the cubic CeNi2(111) surface [Fd-3m, cubic] (treated as non-magnetic) was studied in r2SCAN meta-GGA (remark: perhaps lowered by a distortion), where its surface energy σ equals 1.37 J m-2. Within DFT (PBEsol), the cubic Fe4Co3Ni(321) surface [Im-3m, cubic] is found to have a surface energy σ of 2.74 J m-2. Within r2SCAN meta-GGA, the orthorhombic TaMnAl(121) surface [Imma, orthorhombic] is found to have a surface energy σ of 2.44 J m-2. Within r2SCAN meta-GGA, the orthorhombic ScNi2Pd4(001) surface [Pmma, orthorhombic] is found to have a surface energy σ of 1.50 J m-2. the cubic Ba2AuAs(110) surface [Fm-3m, cubic] was studied in r2SCAN meta-GGA, where its surface energy σ equals 0.55 J m-2. Within r²SCAN+U, the tetragonal LiMoO2(101) surface [I41/amd, tetragonal] is found to have a surface energy σ of 1.44 J m-2. the hexagonal ScCrS3(10-11) surface [P6322, hexagonal] was studied in r2SCAN meta-GGA (remark: may be polar), where its surface energy σ equals 0.83 J m-2. Within r2SCAN meta-GGA, the (310) surface of Fe5Co3 [Im-3m] is found to have a surface energy σ of 2.91 J m-2.